N5Sc4Ti (space group I4/mmm, No. 139), neutral vacancy on the Sc sublattice (site 1 of 2), 50-atom cell, μi = μi(pure element) by PET-OMat-S (machine-learned potential) → formation energy 5.94 eV
AgCu3 (space group P4/mmm, No. 123), (110) facet, film thickness 7.6 Å by MACE-MPA-0 (machine-learned potential) → specific surface energy 1.10 J/m^2
K2Li2SSe (space group P4mm, No. 99), P atom occupying a S lattice site, sublattice concentration 1/4 by r²SCAN+rVV10 → cell spin magnetic moment 1 μ_B, highest spin moment of any atom 0.504 μ_B
cubic spinel copper chromite, neutral Cr-on-Cu antisite, 28-atom cell, μi = μi(pure element) by DFT-PBEsol → formation energy -1.14 eV
PdS4Zr2 (space group I4_1/amd, No. 141), B atom occupying a S lattice site, sublattice concentration 1/16 by SOGGA (remark: doubtful: the moment doesn't fit the electron count, so bands are partly filled on this k-mesh) → cell spin magnetic moment 0.823 μ_B, highest spin moment of any atom 0.097 μ_B
Al5GaP6 (space group R3, No. 146), neutral vacancy on the P sublattice (site 2 of 4), 48-atom cell, μi = μi(pure element) by WC (remark: doubtful: it includes the strain energy of another functional's geometry) → formation energy 4.24 eV
Cd3Te4Zn (space group Cm, No. 8) by DFT-PBEsol → theoretical E_gap 0.71 eV
WPd2 (space group Immm), neutral Pd vacancy, 27-atom cell by DFT (r2SCAN) → density of states within about 0.4 eV of the Fermi energy 0.561 states/eV per atom
Mo5NbTi (space group Fmm2, No. 42) by r²SCAN+rVV10 → density of states within about 0.4 eV of the Fermi energy 0.771 states/eV per atom
InBPSb (space group P3m1) by PET-OMAD-S (machine-learned potential) → single-crystal elastic constant C44 31.40 GPa, Hill-averaged Poisson ratio 0.259, longitudinal wave speed cL in a polycrystal 4.914 km/s, polycrystalline shear wave velocity 2.805 km/s, Debye temperature from elastic constants 334.2 K
CaCd2P2 (space group P-3m1), S substituting for P, 16.7% S by DFT (r2SCAN) → lattice parameter along the a axis 4.351 Å, cell length c 6.923 Å, ⟨d⟩ from the doped site to its 7 NNs 2.883 Å, change in cell volume per atom 0.991 %
Ag2SnZn2 (space group P4/mbm, No. 127), Li atom occupying a Zn lattice site, sublattice concentration 1/12 by DFT (LDA) (remark: doubtful: it includes the strain energy of another functional's geometry) → energy of substitution -0.73 eV
Al6Pt2Ta3Ti (space group P3m1, No. 156) by DFT (r2SCAN) → reflectance at 589 nm 49.41 %, n(589 nm) 3.482, extinction coefficient k at 589 nm 2.728, n(193 nm) 2.102, extinction coefficient k at 193 nm 2.377
CaMgGe (space group Pnma), (100) surface, 14.8 Å film by GW (G₀W₀@r²SCAN) → theoretical smallest direct gap 0.599 eV
MgPbSSe (space group P-6m2, No. 187), (11-20) facet, film thickness 4.0 Å by DFT (LDA) → VBM depth below vacuum 5.45 eV
CuBiO3 (space group P21/c), (001) surface, 8.4 Å film by hybrid DFT (HSE06) → electron affinity χ 4.42 eV